With r2SCAN, we obtain for Ta3W (space group Immm) an e-ph coupling constant of 0.536 and an electron MFP at 300 K of 6.389 nm.
With r2SCAN, we obtain for In4NP2As (space group Amm2) (remark: without LO-TO splitting) a top zone-centre optical mode of 446 cm⁻¹.
With LDA, we obtain for Ta3Mo5 (space group C2) an electronic density of states near the Fermi level (within about 0.2 eV) of 0.521 states/eV per atom.
With PBEsol+DMFT, we obtain for Au5Ni (space group P4/mmm) a computed band gap of 0.0 eV.